## TiAl3 (space group I4/mmm), Na migration by the vacancy mechanism, on Al's site, paired with a vacancy of Al
DFT (r2SCAN) results
μ(Na) at the transition state: 0.0 μ_B
saddle-point relaxation volume: 7.5 Å3
closest Na-Al contact in the saddle-point configuration: 2.77 Å
closest Na-Ti contact in the saddle-point configuration: 2.86 Å

## tetragonal Mo1 Si2 (space group I4/mmm), diffusion of interstitial Na
DFT (r2SCAN) results
magnetic moment of the sodium atom in the minimum-energy configuration: 0.0 μ_B
relaxation volume in the lowest-energy state: 23.5 Å3
d_min(Na-Si) in the lowest-energy configuration: 2.24 Å
d_min(Na-Mo) in the lowest-energy configuration: 2.49 Å